First-principles data

Within AM05, a neutral Ga vacancy defect (Vac$_\text{Ga}$) in AlGaCu$_{2}$O$_{4}$ (P-3m1) (supercell of 32 atoms) is found to have a net spin moment of the cell of 3 μB and a largest spin moment on one atom of 0.292 μB.

Within r2SCAN, a 2D sheet of In$_{2}$AlSe$_{2}$S is found to have an energy of formation of -0.75 eV per atom.

Within PBE+D3, InGa2Al2As4P (Cm) (remark: doubtful: it includes the strain energy of another functional's geometry) is found to have an energy of formation of -0.39 eV per atom.

The (001) surface of Pt3Ag2 (C2/m) (9.0 Å film) was studied in r2SCAN, where its theoretical band gap equals 0.00 eV.

Within PBE, the Ru$_{2}$GeSi (001) surface (P2$_{1}$) (9.7 Å thick film) is found to have a mean distance to the nearest neighbour of 2.412 Å, a distance between the film's outermost nuclei of 8.722 Å and a shortest distance between two atoms of 2.336 Å.

The (110) surface of CoNiB (Fmmm) (3.6 Å film) was studied in SevenNet-l3i5 (machine-learned potential), where its surface energy equals 2.40 J/m².

Within AM05, the (110) surface of CoGe (Pm-3m) (10.2 Å film) (remark: doubtful: it includes the strain energy of another functional's geometry) is found to have a surface energy of 0.85 J/m².

Within PBE, the W$_{2}$Ta (001) surface (Fmmm) (20.4 Å thick film) is found to have a work function of 4.82 eV.

Within PBEsol, lithium chromate (Cmcm) is found to have a density of 2.899 g/cm³, a mean distance to the nearest neighbour of 1.749 Å, a lattice constant a of 5.654 Å, a lattice constant b of 8.431 Å, a lattice constant c of 6.243 Å and a mean distance from Li to its 4 nearest neighbours of 2.067 Å. Measurements on Li2CrO4 (phenacite structure, R-3) find a density of 2.426 g/cm³.

Ge2SSe (Pmc21) was studied in rev-vdW-DF2, where its volume equals 22.2 Å³ per atom.

the Al$_{2}$CoRu (110) surface (P4/mmm) (6.2 Å thick film) was studied in PBE, where its work function equals 4.79 eV.

Within PBE, the (010) surface of FeCoNi (Imm2) (7.0 Å film) is found to have a work function of 4.22 eV.